With DFT-HSE06, we obtain for the $\mathrm{W_{i}}$ defect in Si (M$_{tot}$ = 1 μ_B at q = +1, M$_{tot}$ = 0 μ_B at q = 0) (remark: such values missed their lab check) a luminescence band width at 0 K for capture of an electron by the defect with charge +1 of 0.11 eV and an emission FWHM at 0 K for hole capture in charge state 0 of 0.11 eV.

Calculations on the gas-phase reaction MoMe6 + H2O → MoMe5(OH) + CH4 with PBE0-D3(BJ) (remark: not checked against measurements) yield an enthalpy change of the reaction at 298 K of -124.6 kJ/mol and a ΔS(298 K, 1 bar) for the reaction of -5 J/(mol K).

Calculations on a Zn atom (bonded to 5 O at 1.90 to 2.43 Å) in amorphous In-Ga-Zn oxide (In:Ga:Zn = 3:1:2) (defect-free, quenched sample 3) with r2SCAN with semicore states (remark: such values missed their lab check; a learned potential made the glass) yield a ⁶⁷Zn quadrupole coupling constant (C_Q) of -17.7 MHz.

Calculations on gaseous TiCl2Br⁺ (singlet, cation of: bromodichlorotitanium) with ωB97X-D3(BJ) yield a harmonic wave number ν̃ of vibration 1 of 6 in order of increasing energy of 94 cm^-1, a harmonic wave number ν̃ of vibration 2 of 6 in order of increasing energy of 113 cm^-1, a harmonic wave number ν̃ of vibration 3 of 6 in order of increasing energy of 126 cm^-1, a harmonic wave number ν̃ of vibration 4 of 6 in order of increasing energy of 404 cm^-1, a harmonic wave number ν̃ of vibration 5 of 6 in order of increasing energy of 546 cm^-1 and a harmonic wave number ν̃ of vibration 6 of 6 in order of increasing energy of 588 cm^-1.